Calculations on neutral antisite Mg on the Cd sublattice (Mg<sub>Cd</sub>) in MgCdSSe in Pmm2, orthorhombic (32-atom cell) with hybrid DFT (HSE06) yield a computed widest gap near the Fermi level of 2.783 eV and a computed gap between filled and empty levels of 2.783 eV.

Calculations on ordered Mg<sub>0.5</sub>Zn<sub>0.5</sub>O in R-3m, rhombohedral with MACE-MPA-0 (machine-learned potential) yield a formation energy of -2.13 eV/atom.